{"formula": "amorphous InGaZnO4", "case": "O atom (bonded to 1 Ga and 3 Zn; 2.89 Å from the defect) at an O vacancy holding two H (charge +2; as one H on metal and a hydroxyl; the missing O was bonded to 3 In and 1 Ga; nearest metals In at 2.1 Å, In at 2.2 Å, Ga at 2.3 Å, In at 2.4 Å and Ga at 3.4 Å)", "xc": "r²SCAN", "remark": "such values missed their lab check; a learned potential made the glass; the sign means little, as η is near 1", "nuclear quadrupole coupling constant C_Q of ¹⁷O [MHz]": 4.04, "quadrupole asymmetry parameter η": 0.90}